Calculated properties

clean Ge(001)-2×1, reaction As4(g) → As4* (adsorption of a growth species), 2.56 nm² cell by r2SCAN+rVV10 (remark: not checked against measurements) => adsorption energy Ead (more negative means stronger binding) -1.40 eV